{"compound": "Co8MnAl3Ga4", "space_group": "Pm-3m, No. 221", "method": "HSEsol", "remark": "doubtful: it includes the strain energy of another functional's geometry", "formation energy referenced to the Fm-3m phases of Co2MnGa and Co2AlGa [meV/atom]": -17.85}